Computed values

DFT-PBE run on alpha-quartz GeO2, (0001) facet, 7.6 Å film (remark: doubtful: it includes the strain energy of another functional's geometry) finished: surface energy σ = 0.85 J m-2
DFT-HSE06 run on altaite (PbTe), (001) facet, 12.9 Å film (remark: doubtful: the k-points may have missed a band edge, or a crossing of bands) finished: calculated band-gap energy = 1.62 eV [measured: bulk PbTe (cubic, Fm-3m): band gap = 0.31 eV (298 K)]
PBE+D3(BJ) run on NbMoS4 (niobium molybdenum sulfide) (Cm, no. 8) finished: mean interlayer spacing ⟨d⟩ = 5.842 Å
DFT-PBE run on Mo2CoS4 (molybdenum cobalt sulfide) (C2/m, no. 12), (001) facet, 5.4 Å film finished: ⟨d_NN⟩ = 2.235 Å, distance between the top and bottom atomic planes of the slab = 4.571 Å, shortest nearest-neighbor distance = 2.229 Å